We ran r2SCAN+rVV10 on the etch step (*Ge)3GeCl + H2O(g) → (*Ge)3Ge(OH) + HCl(g) (H2O replacing Cl) on Cl/Ge(111) at a coverage of one Cl on every top-layer Ge atom (1.25 nm² surface cell) (remark: its k-points omit Γ, so the gap may be too wide) and found that its highest occupied level of the slab relative to the vacuum level before reaction is -6.28 eV, its LUMO level of the slab before the etch step (E_vac = 0) is -4.91 eV and its top of the slab's occupied states relative to vacuum at the end of the step, with any evolved gas removed is -6.22 eV.
When the reaction O-H* + SiH2I2 → O-SiHI2* + H2 (first ligand exchange) on α-cristobalite SiO2(101) with 4.9 single silanols per nm² (1.63 nm² cell) is calculated with r2SCAN+rVV10, the highest occupied level of the slab relative to the vacuum level before the reaction is -8.31 eV, the vacuum-aligned lowest empty level of the slab before the surface reaction is -1.60 eV and the μ_z(TS) − μ_z(initial surface) per cell with z pointing out of the surface is -0.11 e Å.
We ran HSE06//r2SCAN+rVV10 on β-Si3N4(0001) terminated by 6.0 NH2 and 6.0 NH per nm², after substitution of 6.0 NH2 per nm² by Cl (1.50 nm² surface cell) and found that its E_VBM − E_vac of the slab is -7.08 eV and its vacuum-aligned CBM energy of the slab is -2.04 eV.
We ran r2SCAN+rVV10 on the etch step HF(g) → F (on 1 Mg) + H (on 1 O) (HF splitting its H-F bond, starting over Mg and O) on clean (100) facet of MgO (1.41 nm² surface cell) and found that its highest occupied level of the slab relative to the vacuum level before reaction is -5.47 eV, its LUMO level of the slab before the etch step (E_vac = 0) is -1.40 eV and its shift in the cell's outward dipole moment in the adsorbed-product state, referenced to the surface before the step is -0.40 e Å.
When the etch step (*Si)3Si• + BCl3(g) → (*Si)3SiCl + BCl2(g) (the dangling bond taking Cl from BCl3) on H/Si(111) at a coverage of one H on every top-layer Si atom (1.15 nm² surface cell) is calculated with r2SCAN+rVV10 (remark: its k-points omit Γ, so the gap may be too wide), the highest occupied level of the slab relative to the vacuum level before reaction is -5.06 eV, the LUMO level of the slab before the etch step (E_vac = 0) is -3.95 eV and the top of the slab's occupied states relative to vacuum at the end of the step, with any evolved gas removed is -5.25 eV.
We ran r2SCAN+rVV10 on initially pristine wurtzite-phase ZnO (10-10) after 1 O → 2 Br exchange at 6.0 O per nm² (1.34 nm² surface cell) and found that its E_VBM − E_vac of the slab is -6.41 eV and its vacuum-aligned CBM energy of the slab is -5.79 eV.
We ran r2SCAN+rVV10 on the etch step SF4(g) → F (on 1 Ga) + SF3 (on 1 O) (SF4 breaking its S-F bond) on bare amorphous InGaZnO4 (1.16 nm² cell) (remark: one patch of a glass that a learned potential made) and found that its highest occupied level of the slab relative to the vacuum level before reaction is -7.24 eV, its LUMO level of the slab before the etch step (E_vac = 0) is -5.32 eV and its shift in the cell's outward dipole moment in the adsorbed-product state, referenced to the surface before the step is 0.05 e Å.
We ran HSE06//r2SCAN+rVV10 on initially clean diamond(100)-(2×1) with symmetric dimers after adsorption of 7.9 F atoms per nm² (1.01 nm² surface cell) (remark: r2SCAN+rVV10 missed its lab check on level shifts; r2SCAN+rVV10's magnetism here may be an artefact) and found that its E_VBM − E_vac of the slab is -7.99 eV and its vacuum-aligned CBM energy of the slab is -4.39 eV.
When an inhibitor layer of aniline (bound by aniline → aniline*) on amorphous HfO2 with 6.7 F per nm² (1.19 nm² cell, 0.8 molecules per nm²) is calculated with r2SCAN+rVV10 (remark: one patch of a glass that a learned potential made; the slab has a lower form), the highest occupied state of the slab referenced to the vacuum level is -6.21 eV and the slab CBM position on the absolute (vacuum) energy scale is -2.26 eV.
When the etch step (*Si)SiF3 + HF(g) → *SiH + SiF4(g) (HF breaking the last Si-Si back bond; once the site has reacted with 2 HF) on H/Si0.5Ge0.5(100)-(2×1) at a coverage of one H on each dimer atom (before its 2.33 Å bond breaks, the reacting Si has bonded neighbors F at 1.58, 1.59, 1.59 Å and Si at 2.33 Å, simulation cell area 1.22 nm²) is calculated with r2SCAN+rVV10 (remark: its k-points omit Γ, so the gap may be too wide; may include the relief of strain in an etched pit; one random arrangement of the alloy), the top of the slab's occupied states relative to vacuum at the end of the step, with any evolved gas removed is -5.07 eV and the E_LUMO − E_vac of the slab (after the step, any gaseous product desorbed) is -3.25 eV.
We ran r2SCAN+rVV10 on an inhibitor layer of 2,2,6,6-tetramethyl-3,5-heptanedione (enol) (bound by Hthd + OH* → C11H19O2* + H2O) on amorphous Al2O3 film surface with an areal OH density of 7.2/nm² (1.11 nm² slab cell, inhibitor loading 0.9 molecules/nm²) (remark: one patch of a glass that a learned potential made; the slab has a lower form) and found that its highest occupied state of the slab referenced to the vacuum level is -5.65 eV and its slab CBM position on the absolute (vacuum) energy scale is -1.88 eV.
When the etch step *Zr + *OH + HBr(g) → *Zr-Br + H2O(g) (HBr turning OH into H2O) on hydroxylated monoclinic ZrO2(001), with 7.5 bridging OH per nm² (1.07 nm² cell) is calculated with r2SCAN+rVV10, the highest occupied level of the slab relative to the vacuum level before reaction is -7.10 eV, the LUMO level of the slab before the etch step (E_vac = 0) is -2.71 eV, the top of the slab's occupied states relative to vacuum at the end of the step, with any evolved gas removed is -6.71 eV and the E_LUMO − E_vac of the slab (after the step, any gaseous product desorbed) is -3.21 eV.
When a full inhibitor layer of butanethiol (bound by BuSH + OH* → C4H9S* + H2O) on model native oxide of W: a-WO3, 4.1 OH nm⁻² (1.46 nm² slab cell, inhibitor loading 4.1 molecules/nm²) is calculated with r2SCAN+rVV10 (remark: one patch of a glass that a learned potential made; the full layer is unfavourable at 200 °C and 100 Pa; this layer may not form), the highest occupied state of the slab referenced to the vacuum level is -5.44 eV and the slab CBM position on the absolute (vacuum) energy scale is -4.15 eV.
We ran r2SCAN+rVV10 on the reaction GaCH3(g) → GaCH3* (adsorption of a growth species) on bare (11-20) face of AlN (1.07 nm² supercell) (remark: its k-points omit Γ, so the gap may be too wide) and found that its highest occupied level of the slab (before adsorption, relative to vacuum) is -6.06 eV, its lowest unoccupied level of the slab (before adsorption, relative to vacuum) is -2.03 eV, its highest occupied level of the slab (with the molecule adsorbed, relative to vacuum) is -5.38 eV and its lowest unoccupied level of the slab (with the molecule adsorbed, relative to vacuum) is -2.27 eV.
We ran r2SCAN+rVV10 on the reaction NH2(g) + H* → NH3(g) (abstraction by a radical) at a surface Si atom on SiC (4H polytype, (0001) face, H-covered) (0.98 nm² supercell) (remark: its k-points omit Γ, so the gap may be too wide) and found that its highest occupied level of the slab relative to the vacuum level before the reaction is -6.17 eV, its vacuum-aligned lowest empty level of the slab before the surface reaction is -3.02 eV and its top of the slab's occupied states referenced to vacuum after the step once any gaseous product has left is -5.32 eV.
We ran r2SCAN+rVV10 on non-crystalline HfOF2 (1.39 nm² surface cell) (remark: one site of one small amorphous model) and found that its E_VBM − E_vac of the slab is -8.98 eV and its vacuum-aligned CBM energy of the slab is -3.72 eV.
We ran HSE06//r2SCAN+rVV10 on monolayer MoS2 with 1.4 × 10¹⁴ cm⁻² of adsorbed hydrogen (1.40 nm² surface cell) and found that its E_VBM − E_vac of the slab is -5.07 eV and its vacuum-aligned CBM energy of the slab is -3.91 eV.